At the DFT (r2SCAN) level, B2 AlIr (Pm-3m, No. 221) (uniaxial [110] strain of +3%, laterally clamped) shows a mean distance to the nearest neighbour of 2.593 Å, a shortest distance from Ir to its first shell of neighbours of 2.593 Å and a longest distance from Ir to its first shell of neighbours of 2.645 Å.